First-principles data

Compound; Space group; Case; Theory; Theoretical min. direct gap [eV]
Al4As3Sb; R3m; +2% isotropic strain within the (0001) plane; PBEsol0; 1.776